## CsSrCO3F [P-6m2]
DFT-PBEsol results
volume: 17.2 Å³/atom

## ordered In0.4Al0.6P0.2As0.8 [Imm2, No. 44], ε_biax = +3% in the (001) plane
DFT-PBEsol results
remark: doubtful
static dielectric constant: 14.1

## URb2Br6 [Fm-3m, No. 225], ε_biax = +1.5% in the (001) plane
PBEsol+SOC results
largest spin moment on one atom: 1.659 μB
largest orbital moment on one atom, in size: 3.305 μB

## ScHfIn4 [F-43m]
DFT-r2SCAN results
reflectance at 589 nm: 63.91 %
extinction coefficient at 589 nm: 4.400
refractive index at 193 nm: 0.607
extinction coefficient at 193 nm: 2.487

## Rb2Ge2Se5 [P2_1/c, No. 14]
DFT-PBEsol results
calculated band gap: 1.87 eV

## Hf4AlC2Se [P-6m2]
DFT-HSE06 results
calculated band gap: 0.00 eV

## Nb6Co [I4/mmm, No. 139], +1.5% axial strain along [001] at fixed cross-section
DFT-r2SCAN results
density of states within about 0.2 eV of the Fermi level: 1.071 states/eV per atom
energy relative to the unstrained cell: 2.740 meV/atom
uniaxial stress, positive in tension: 3.877 GPa

## GdCoPbSi2 [Aem2]
DFT-PBEsol results
lattice constant a: 6.287 Å
lattice constant b: 6.090 Å
lattice constant c: 9.685 Å
density: 8.591 g/cm³
mean distance to the nearest neighbour: 2.406 Å
shortest distance from Gd to its first shell of neighbours: 2.889 Å

## V2MoFe [Fm-3m]
r²SCAN+rVV10 results
remark: doubtful
mean Fermi velocity: 2.688 10⁵ m/s

## Zr3Se2Te4 [P-3m1, No. 164]
rVV10 results
volume: 29.5 Å³/atom

## Ag6AsPS6 [R3], at 1 GPa
vdW-DF2 results
hole mass (harmonic mean over directions): 0.744 m_e

## C5H5N3O [P-1, No. 2], at 2 GPa
rVV10 results
calculated band gap: 1.96 eV

## Bi2PdCs2 [Cmcm, No. 63]
revTPSS results
remark: doubtful: it includes the strain energy of another functional's geometry
formation energy: -0.38 eV/atom

## CaZnGe [P63/mmc]
OFR2 results
volume: 21.0 Å³/atom

## Zn2NiO4 [Imma, No. 74], ε_biax = -2.25% in the (010) plane
DFT-r2SCAN results
lattice constant a: 5.630 Å
lattice constant b: 5.909 Å
lattice constant c: 8.326 Å
density: 6.077 g/cm³
mean distance to the nearest neighbour: 1.901 Å
shortest distance from Ni to its first shell of neighbours: 1.852 Å

## MnRu2Ga [R-3m], +1.5% biaxial strain in the (10-10) plane
DFT-HSE06 results
calculated band gap: 0.00 eV